{"formula": "CrMo3C2N2", "sg": "P3m1", "case": "neutral N-on-C antisite (next to 6 Mo), 32-atom cell, from the pure elements", "xc": "PET-MAD-S 1.6 (machine-learned potential)", "defect formation enthalpy ΔH_f [eV]": -0.96}
{"formula": "SrCu", "sg": "R-3m", "xc": "r2SCAN+SOC", "remark": "doubtful: it includes the strain energy of another functional's geometry", "E_f [eV/atom]": -0.08}
{"formula": "(101) Nb2Si surface", "sg": "I4/mcm", "case": "7.8 Å film", "xc": "DFT-HSE06", "electronic density of states near the Fermi level (within about 0.2 eV) [states/eV per atom]": 0.592}
{"formula": "(010) HgZn3SSe3 surface", "sg": "Cm", "case": "4.0 Å film", "xc": "DFT-HSE06", "calculated bandgap energy [eV]": 2.97}
{"formula": "GeO2", "sg": "Ama2", "case": "substitutional P impurity at the O site (P_O) (site 2 of 3), 1 in 24", "xc": "DFT (LDA)", "remark": "doubtful: it includes the strain energy of another functional's geometry", "substitution energy [eV]": 4.56}
{"formula": "Fe6Ga2B", "sg": "P-62m", "xc": "DFT (LDA)", "net magnetization [Bohr magnetons per atom]": 1.36}
{"formula": "Hf3Zr4N7", "sg": "C2/m", "case": "neutral Hf vacancy (V_Hf) (site 1 of 2), 42-atom cell, from the pure elements", "xc": "DFT-HSE06", "remark": "doubtful: it includes the strain energy of another functional's geometry", "defect formation enthalpy ΔH_f [eV]": 2.22}
{"formula": "beta-V2O5", "sg": "P2_1/m", "case": "substitutional K impurity at the vanadium site (K_V) (9-fold site), 1 in 8", "xc": "BEEF-vdW", "remark": "doubtful: it includes the strain energy of another functional's geometry", "substitution energy [eV]": 6.81}
{"formula": "ZnRu7Si8", "sg": "I4/mmm", "case": "close pair", "xc": "DFT-r2SCAN", "electronic density of states near the Fermi level (within about 0.4 eV) [states/eV per atom]": 0.247}
{"formula": "(11-20) CdZn3Se2Te2 surface", "sg": "P3m1", "case": "4.2 Å film", "xc": "HISS", "remark": "doubtful: it includes the strain energy of another functional's geometry", "γ_surf [J/m^2]": 0.18}
{"formula": "Hf4NiPtSi6", "sg": "Fmm2", "xc": "DFT-HSE06", "remark": "doubtful: it includes the strain energy of another functional's geometry", "mixing energy relative to Hf2NiSi3 and Hf2PtSi3 in the Fmmm structure [meV/atom]": 3.537}
{"formula": "Ag3PS4", "sg": "Pmn21", "case": "Se substituting for Ag (site 1 of 2), 1 in 12", "xc": "MGGAC", "total spin moment m_s of the cell [μB]": 0.998, "largest single-site spin moment (m_max) [μB]": 0.308}
{"formula": "(0001) Rh2In3 surface", "sg": "P-3m1", "case": "5.5 Å film", "xc": "DFT-r2SCAN", "work function [eV]": 4.51}
{"formula": "Hf8CN7", "sg": "P2/m", "case": "neutral N vacancy (V_N) (site 4 of 5), 32-atom cell", "xc": "DFT-HSE06", "electronic density of states near the Fermi level (within about 0.4 eV) [states/eV per atom]": 0.199}
{"formula": "(100) La3PtTe2 surface", "sg": "I4/mmm", "case": "6.7 Å film", "xc": "DFT-PBEsol", "electronic density of states near the Fermi level (within about 0.2 eV) [states/eV per atom]": 0.861}
{"formula": "WCo3Al2", "sg": "P4/mmm", "xc": "EAM (force field)", "remark": "doubtful: it relaxed to a cell whose proportions differ from the given one's by over 8%", "volume per atom [Å³/atom]": 13.9}
{"formula": "BaFe2P2O8", "sg": "R-3", "case": "substitutional As impurity at the P site (As_P), 1 in 8", "xc": "DFT-r2SCAN", "a [Å]": 4.855, "unit-cell parameter c [Å]": 23.70, "mean dopant–neighbour distance over the 4 closest atoms [Å]": 1.695, "volume change per atom [%]": 0.998}
{"formula": "Ta8In2SnPbC4", "sg": "Imm2", "xc": "DFT-r2SCAN", "calculated bandgap energy [eV]": 0.00}
{"formula": "(100) Mg2YIn3 surface", "sg": "Cmmm", "case": "6.8 Å film", "xc": "DFT-PBEsol", "γ_surf [J/m^2]": 0.91}
{"formula": "TaHf2S4TeSe", "sg": "Cm", "xc": "r2SCAN+D3(BJ)", "electronic density of states near the Fermi level (within about 0.4 eV) [states/eV per atom]": 0.446, "mixing energy relative to TaHf2S4Se2 and TaHf2S4Te2 in the Cm structure [meV/atom]": -1.809}
{"formula": "MnFe4Ni5", "sg": "P4/m", "case": "(110) surface, 15.6 Å film", "xc": "DFT-PBEsol", "net magnetization [Bohr magnetons per atom]": 1.63}
{"formula": "(110) Au5Zn4Ge surface", "sg": "P4/mmm", "case": "4.5 Å film", "xc": "DFT-HSE06", "remark": "doubtful", "electronic density of states near the Fermi level (within about 0.2 eV) [states/eV per atom]": 0.251}
{"formula": "CaAuAs", "case": "(11-20) film, about 11 Å thick (on the ordered crystal's own axes), with P for the outermost As", "xc": "DFT-r2SCAN", "electronic density of states near the Fermi level (within about 0.2 eV) [states/eV per atom]": 0.182}
{"formula": "MoSeTe", "sg": "Imm2", "case": "sheet, 2 layers", "xc": "rVV10", "energy of cleavage [J/m^2]": 0.48}